Calculated properties

[PBEsol] La₂Pd₄AgSb₃ (space group #21), Bi_Sb center (5-fold site), substituted fraction x = 1/9: substitution energy = 0.73 eV
[HSE06] Ca₂IrSn₈ (space group #123), Sr_Ca center, substituted fraction x = 1/8: substitution energy = -0.09 eV
[r²SCAN+rVV10] NiAl (space group #141), Zn_Al center, substituted fraction x = 1/18: substitution energy = 0.76 eV
[PBEsol+D3(BJ)] NaBH₃ (space group #2), Li_Na center, substituted fraction x = 1/12 (remark: doubtful: it includes the strain energy of another functional's geometry): substitution energy = 0.00 eV
[PBEsol] Bi₂O₂Te (space group #139), Lu_Bi center, substituted fraction x = 1/10: substitution energy = -4.81 eV
[rVV10] TaSn₃SSe₇ (space group #156), Nb_Ta center, substituted fraction x = 1/4: substitution energy = -0.22 eV
[r²SCAN+D3(BJ)] Ti₂SnS₆ (space group #162), Bi_Ti center, substituted fraction x = 1/6: substitution energy = 4.34 eV
[r2SCAN] Ca2WO5 (space group C2), Cd substituting for Ca, 1 in 8: substitution energy = 4.55 eV
[HSE06] LaIrPdAs₂ (space group #129), Sr_La center, substituted fraction x = 1/8: substitution energy = 1.40 eV
[rVV10] 4Ha-TaSe₂, S_Se center (site 1 of 4), substituted fraction x = 1/24: substitution energy = -0.62 eV
[r²SCAN-L] rocksaline MgMoN₂, La_Mo center, substituted fraction x = 1/8 (remark: doubtful: it includes the strain energy of another functional's geometry): substitution energy = 5.54 eV
[SevenNet-l3i5 (machine-learned potential)] ZrTiN (space group #59), P_N center, substituted fraction x = 1/8: substitution energy = 2.24 eV
[PET-OMat-S (machine-learned potential)] MgLa₂SiO₆ (space group #148), Ga_Mg center, substituted fraction x = 1/7: substitution energy = 2.92 eV
[r²SCAN+rVV10] L12 MnNi₃, Li_Mn center, substituted fraction x = 1/8: substitution energy = 1.36 eV
[PET-OMat-S (machine-learned potential)] TiPt₉Pd₂ (space group #123), Ag_Pd center, substituted fraction x = 1/4: substitution energy = 0.18 eV
[HSE06] IrRh₅Al₆ (space group #12), Ga_Al center (next to 2 Ir and 6 Rh), substituted fraction x = 1/18: substitution energy = 0.94 eV